Simulation summary

| crystal | symmetry | system | theory | remark | result |
|---|---|---|---|---|---|
| rhombohedral RbMgN3O6 | R3 | - | DFT-LDA | - | V/N 11.6 Å3/atom |
| Hf2Ti2O | P-3m1 | - | HSE06 hybrid DFT | - | DOS within ~0.2 eV of EF 0.573 states/eV per atom |
| cubic ZnSe | - | uniaxial strain ε = +2.25% along [110] | CHGNet 0.3.0 (machine-learned potential) | - | E_strained − E_unstrained 1.418 meV/atom; uniaxial stress (+ tensile, − compressive) 0.780 GPa |
| cubic Pt3Cd | Pm-3m | using the Pt3In cell parameters | AM05 | without LO-TO splitting | highest Γ-point phonon frequency 192 cm-1 |